[HSE06+D3(BJ) + transition-state theory with a kT/h prefactor] near-interface V_O, amorphous Al₂O₃ on 1L WSe₂, 1.7 Å into the amorphous Al2O3 from interface 1, total charge +2, reaction: H in the O vacancy + H on a nearby anion → the vacancy + H2 (remark: one path at one site in one model; the vacancy has moved by the end; may include a change elsewhere in the stack; a higher saddle may be missing; more than one step, with one saddle converged; not checked against measurements): decadic logarithm of the ZPVE-corrected rate constant of the reverse reaction in s⁻¹ at 125 °C = -15.0, decadic logarithm of the ZPVE-corrected rate constant of the reverse reaction in s⁻¹ at 400 °C = -3.3
[LAK on r²SCAN geometries] a-InGaZnO (In:Ga:Zn = 2:3:1), O atom (bonded to 2 In and 1 Ga; 3.16 Å from the defect) at an O vacancy (charge 0; the missing O was bonded to 1 In, 2 Ga and 1 Zn; nearest metals In at 1.6 Å, Ga at 1.7 Å, Ga at 2.3 Å, Zn at 2.8 Å and Ga at 3.4 Å) (remark: such values missed their lab check; a learned potential made the glass): ¹⁷O quadrupole coupling C_Q (eQV_zz/h) = 4.26 MHz
[HSE06] YCoGe₂ [Cmcm] (remark: not checked against measurements; this method has a lower state, which isn't used): Sharvin conductance per unit area through the (001) plane = 0.704 ×10¹⁵ S/m², Sharvin conductance per unit area through the (100) plane = 0.593 ×10¹⁵ S/m², Sharvin conductance per unit area through the (010) plane = 0.293 ×10¹⁵ S/m², Sharvin conductance per unit area through the (110) plane = 0.582 ×10¹⁵ S/m², Sharvin conductance per unit area through the (101) plane = 0.647 ×10¹⁵ S/m², Sharvin conductance per unit area through the (011) plane = 0.687 ×10¹⁵ S/m²
[HSE06 on r²SCAN+rVV10 geometries] AlN:B,Gd (4.17 and 4.17 cat%, respectively), layered hexagonal structure with the layers fixed flat, fully relaxed, single Al₄₄B₂Gd₂N₄₈ SQS (remark: not checked against measurements): ΔE vs. wurtzite (B4) = 271.5 meV per formula unit
[r²SCAN on r²SCAN+rVV10 geometries] uncovered (0001) face of ruthenium, surface Ru atom (bonded to 9 Ru, and to Si of the adsorbate; level with the adsorbate-free surface's top heavy atom) beside the adsorbed product of the step SiMe3(NMe2) → SiMe3* + NMe2*, surface coverage 0.99 nm⁻² (remark: the product may have lower forms): initial-state Bader charge of Ru (no core hole) = -0.25 e, Q_Bader of Ru (final state, incl. core-hole charge) = -0.52 e
[RPBE on rescaled rev-vdW-DF2 geometries] tantalum incorporated at one Al lattice site 5.7 Å beneath the NiAl(100) surface (Al-terminated) (remark: the same calculation in rev-vdW-DF2 missed its lab check on pure metals; the clean slab may be magnetic): formation energy of substitutional Ta on the Al site (referenced to the elemental solids) = 1.42 eV
[RPBE//r²SCAN+rVV10] geminal-silanol-terminated α-quartz SiO₂(0001) (9.7 OH nm⁻²), etch step (*O)Si(OH)3 + H2O(g) + NH3(g) → *OH + NH3(g) + Si(OH)4(g) (H2O breaking the last Si-O back bond, with NH3 as the proton's relay; once the site has reacted with 1 H2O), 1.44 nm² supercell (remark: r2SCAN+rVV10 missed its lab check on barriers; other bonds change too): activation energy of the reverse reaction starting from the adsorbed products = 0.92 eV
[r²SCAN-D4/SMD//B3LYP-D4] aqueous reaction with reactants H₂O₂ and GeF(OH)(GeH₃)₂ and products H₂O and GeF(OH)(GeH₃)(OGeH₃), un-ionized molecules at 1 M in pure water, without explicit solvation (remark: checked against only a few measurements): reaction free energy at 25 °C = -370.0 kJ/mol
[HSE06 on r²SCAN geometries] amorphous Ga-Zn-O with Ga:Zn = 5:1, Ga atom (bonded to 4 O; 3.55 Å from the defect) at an O vacancy holding two H (charge +2; as one H on metal and a hydroxyl; the missing O was bonded to 3 Ga; nearest metals Ga at 1.6 Å, Ga at 2.6 Å, Ga at 3.0 Å, Ga at 3.3 Å and Ga at 3.3 Å) (remark: such values missed their lab check; a learned potential made the glass): ⁷¹Ga quadrupolar coupling constant C_Q = 14.4 MHz
[PBEsol (partly with r²SCAN force constants) + T-matrix] periclase (MgO), Mg-site Pd, defect charge of +2 (remark: not checked against measurements; the defect's scattering is probably a little low; a charged defect's resonance can depend on the cell's size): lowest phonon scattering resonance frequency (sharp or broad) from phase-shift analysis = 11 THz
[r2SCAN] F-doped Σ9 (114)[1-10] symmetric tilt grain boundary of fcc Cu, A = 1.08 nm² per solute (remark: only its sign was checked against measurements): Rice-Wang change in cleavage work per impurity atom (negative when embrittling), impurity at its minimum-energy site on either cleaved surface = -2.19 eV, Δ(2γ_int), solute at its most stable site on either fracture surface = -0.32 J m-2
[RPBE//r²SCAN+rVV10] adsorbate-free GaAs(110), reaction Ga(CH3)3(g) → Ga(CH3)2* + CH3* (dissociative adsorption; Ga(CH3)2 goes to the As atom and CH3 to the In atom) at two bonded surface atoms (bare In and bare As), surface cell area 1.35 nm² (remark: not checked against measurements): reaction energy ΔE, separated reactants → product = 0.09 eV